Computed values

Calculations on the 180° domain wall on (100) in polar orthorhombic (Pca21) ZrO2 (with the tetragonal pattern kept and the polar layers shifted by half a cell, strained across the polar axis by 0% along a and -1.5% along b) with r2SCAN+rVV10 yield a mean Zr bond length inside a domain of 2.154 Å and a mean bond length d_av of Zr in the domain-wall layer of 2.163 Å.

With transition-state theory on optB88-vdW//r2SCAN+rVV10, we obtain for the reaction SiH3(NiPr2) → SiH2(NiPr2)* + H* (SiH3(NiPr2) = (diisopropylamino)silane) at a full inhibitor layer of butanethiol (bound by BuSH → C4H9* + S* + ½ H2; 2.7 per nm²), less one molecule per cell, on bare W(110) (1.48 nm² cell, gas at 10 Pa) (remark: not checked against measurements; from a constrained structure, not a true saddle; with estimated vibrations) a log10 of the rate constant from the adsorbed state in s⁻¹ at 250 °C of 11.9.